First-principles data

According to a mean-field microkinetic model on optB88-vdW//rev-vdW-DF2 (worse than guessing on published processes), the thermal Rh ALD recipe on Rh(111) with Rh(HFAC)(CO)₂ dosed first and O₃ second (doses: 10 Pa for 2 s then 100 Pa for 10 s, with 5 s purges, hfac: hexafluoroacetylacetonate) (remark: this model missed its lab check; the model has no sink for the precursor's carbon, so any that stays limits growth; no growth of Rh, with solid RhO2 favoured; that may be false, as this functional puts deposition too far uphill) has a net Rh growth per cycle (100 °C) of 0.00 atoms/nm², a net Rh growth per cycle (200 °C) of 0.00 atoms/nm² and a net Rh growth per cycle (300 °C) of 0.00 atoms/nm². At the a mean-field microkinetic model on r2SCAN+rVV10//rev-vdW-DF2 (worse than guessing on published processes) level, RhSi thermal ALD with sequential [RhCl(CO)₂]2 and SiH₂I₂ pulses on Si-terminated RhSi(011) (MnP-type cell with b < a < c) (doses: 10 Pa for 2 s then 100 Pa for 10 s, with 5 s purges) (remark: this model missed its lab check; growth from the precursor alone may be false; the model has no sink for the precursor's carbon, so any that stays limits growth; saturation is unsure, as dense layers rebuild the surface; self-limited growth, off the film's composition) shows a net Rh growth per cycle (300 °C) of 1.7 atoms/nm² and a net Si growth per cycle (300 °C) of 0.0070 atoms/nm².